Simulation summary

gaseous LaMe⁻, doublet, anion of: methyllanthanum; ωB97X-D3(BJ); Hirshfeld charge of the lanthanum atom: -0.55 e; Hirshfeld fragment charge of the CH3 ligand: -0.45 e; Hirshfeld Nα − Nβ for the La atom: 0.97; Hirshfeld spin population on the methyl ligand: 0.03